Computed values

NaLi2AcP2 (space group P-3m1) (-4.5% biaxial strain in the (0001) plane) was studied in DFT-r2SCAN, where its calculated band gap equals 0.93 eV.
Zr2AgSi (space group P4/mmm) was studied in OFR2, where its near-Fermi-level density of states (DOS, window half-width ≈ 0.2 eV) equals 0.753 states/eV per atom and its average Fermi velocity equals 3.799 10⁵ m/s.
Ca3Bi2 (space group P-3m1) was studied in PET-OMAD-S (machine-learned potential), where its highest zone-center phonon frequency of the computed cell equals 171.6 1/cm.
RbMgCl3 (space group Pm-3m) (+1% biaxial strain in the (110) plane) was studied in WC, where its min. optical phonon freq. at Γ (imag. as negative) equals 65.21 1/cm.
Within DFT-r2SCAN, Zr2TaNbO8F2 (space group P2) (remark: without LO-TO splitting) is found to have a highest phonon wavenumber at q = 0 (without LO–TO splitting) of 906 1/cm.
Within DFT-PBEsol, Cs2RbTlCl4 (space group I4/mmm) (-2% uniaxial strain along [001]) is found to have a strain-induced change in total energy of 2.065 meV/atom and a σ_uniaxial (tensile > 0) of -0.857 GPa.
TlHHfF6 (space group P1) was studied in DFT-PBEsol (remark: without LO-TO splitting), where its highest phonon wavenumber at q = 0 (without LO–TO splitting) equals 1571 1/cm.
Ca2NI (space group P6_3/mmc) was studied in DFT-r2SCAN, where its calculated band gap equals 2.75 eV.